DFT results

formula & symmetry & case & theory & remark & result \\
\hline
diamond cubic Si & Fd-3m & C on Si's site next to interstitial Fe, net spin 3 μB at charge +1 and 2 μB at charge 0, in a metastable form at charge 0 & HSE & the pair isn't bound at some charges; such values missed their lab check & Franck–Condon shift d_FC in charge state +1, from the geometry of charge state 0 0.09 eV; S (q = +1, from the q = 0 geometry) 4.0; effective harmonic phonon energy of the q = +1 potential energy curve in the +1/0 configuration coordinate diagram 23 meV; Franck–Condon shift d_FC in charge state 0, from the geometry of charge state +1 0.06 eV; S (q = 0, from the q = +1 geometry) 3.1; effective harmonic phonon energy of the q = 0 potential energy curve in the +1/0 configuration coordinate diagram 20 meV \\
4H-SiC & - & nearest-neighbor C_i–Mg_Si pair, Si k-site, spin moment 0 μB at q = +2, 1 μB at q = +1, not the ground-state structure at q = +2 but a metastable one & DD-r²SCAN & it has rearranged away from the named sites; the same atoms are lower as another defect; such values missed their lab check & Franck–Condon shift d_FC in charge state +2, from the geometry of charge state +1 0.55 eV; S (q = +2, from the q = +1 geometry) 8.3; effective harmonic phonon energy of the q = +2 potential energy curve in the +2/+1 configuration coordinate diagram 61 meV; Franck–Condon shift d_FC in charge state +1, from the geometry of charge state +2 0.54 eV; S (q = +1, from the q = +2 geometry) 8.5; effective harmonic phonon energy of the q = +1 potential energy curve in the +2/+1 configuration coordinate diagram 58 meV \\
GaN & - & nearest-neighbor S_N–F_N pair, N↑ − N↓ equivalent to 0 μB at q = +3 and 1 μB at q = +2, higher-lying local minimum at q = +3 & DD-r²SCAN & one charge is never the lowest (negative U); the pair isn't bound at some charges; from an extrapolated curve; such values missed their lab check & Franck–Condon shift d_FC in charge state +2, from the geometry of charge state +3 1.36 eV \\
beta-Si3N4 & - & nearest-neighbor Va_N–Hf_Si pair, at the N site with 3 Si neighbors (average distance 1.73 Å), spin moment 0 μB in the +1 charge state and 1 μB in the 0 charge state & DD-r²SCAN & such values missed their lab check & Franck–Condon shift d_FC in charge state +1, from the geometry of charge state 0 0.88 eV; S (q = +1, from the q = 0 geometry) 21; effective harmonic phonon energy of the q = +1 potential energy curve in the +1/0 configuration coordinate diagram 34 meV; Franck–Condon shift d_FC in charge state 0, from the geometry of charge state +1 0.93 eV; S (q = 0, from the q = +1 geometry) 21; effective harmonic phonon energy of the q = 0 potential energy curve in the +1/0 configuration coordinate diagram 36 meV \\
monoclinic HfO2 & - & nearest-neighbor H_i–Ca_Hf pair, N↑ − N↓ equivalent to 1 μB at q = -2 and 0 μB at q = -3, higher-lying local minimum at q = -2 & DD-r²SCAN & one charge is never the lowest (negative U); the pair isn't bound at some charges; such values missed their lab check & Franck–Condon shift d_FC in charge state -2, from the geometry of charge state -3 1.79 eV; S (q = -2, from the q = -3 geometry) 56; effective harmonic phonon energy of the q = -2 potential energy curve in the -2/-3 configuration coordinate diagram 29 meV; Franck–Condon shift d_FC in charge state -3, from the geometry of charge state -2 2.27 eV; S (q = -3, from the q = -2 geometry) 58; effective harmonic phonon energy of the q = -3 potential energy curve in the -2/-3 configuration coordinate diagram 36 meV \\
β-Ga2O3 & C2/m & nearest-neighbor Va_O–Ti_Ga pair, CN(Ga site) = 6 O at 2.00 Å on average, CN(O site) = 4 Ga at 2.01 Å on average, total moment 1 μ_B in the +2 charge state and 0 μ_B in the +1 charge state, using the metastable structure of the +1 charge state & r²SCAN & one charge is never the lowest (negative U); it has rearranged away from the named sites; the pair isn't bound at some charges; such values missed their lab check & Franck–Condon shift d_FC in charge state +2, from the geometry of charge state +1 0.68 eV \\
HfZrO4 & Pc & N_i, N↑ − N↓ equivalent to 1 μB at q = +4 and 0 μB at q = +3, higher-lying local minimum at q = +4 & HSE & one charge is never the lowest (negative U); from an extrapolated curve; such values missed their lab check & Franck–Condon shift d_FC in charge state +4, from the geometry of charge state +3 1.09 eV; S (q = +4, from the q = +3 geometry) 35 \\
α-quartz SiO2 & P3221 & Ge on Si's site next to interstitial Na, net spin 0 μB at charge +1 and 1 μB at charge 0, in a metastable form at charge +1 & r²SCAN & one charge is never the lowest (negative U); from an extrapolated curve; such values missed their lab check & Franck–Condon shift d_FC in charge state 0, from the geometry of charge state +1 2.91 eV \\
theta-Al2O3 & - & N_O, O site, CN = 3 (Al), d_avg = 1.83 Å, M = 1 μB (q = +2), 0 μB (q = +1), metastable at q = +1 & HISS & such values missed their lab check & Franck–Condon shift d_FC in charge state +2, from the geometry of charge state +1 2.21 eV; S (q = +2, from the q = +1 geometry) 43; effective harmonic phonon energy of the q = +2 potential energy curve in the +2/+1 configuration coordinate diagram 46 meV; Franck–Condon shift d_FC in charge state +1, from the geometry of charge state +2 1.86 eV; S (q = +1, from the q = +2 geometry) 39; effective harmonic phonon energy of the q = +1 potential energy curve in the +2/+1 configuration coordinate diagram 42 meV \\
zinc-blende GaAs & F-43m & Ga on As's site next to a vacancy of As, net spin 0 μB at charge +1 and 1 μB at charge 0, in a metastable form at charge 0 & HSE & such values missed their lab check & Franck–Condon shift d_FC in charge state +1, from the geometry of charge state 0 0.34 eV; S (q = +1, from the q = 0 geometry) 33; effective harmonic phonon energy of the q = +1 potential energy curve in the +1/0 configuration coordinate diagram 10 meV; Franck–Condon shift d_FC in charge state 0, from the geometry of charge state +1 0.71 eV; S (q = 0, from the q = +1 geometry) 43; effective harmonic phonon energy of the q = 0 potential energy curve in the +1/0 configuration coordinate diagram 17 meV \\